When GaCu6Sb (Pmm2) (under an applied pressure of 10 GPa) is calculated with LDA, the theoretical bandgap is 0.0 eV. When Ti2CaSrN4 (P4mm) is calculated with PBEsol, the theoretical bandgap is 0.7 eV.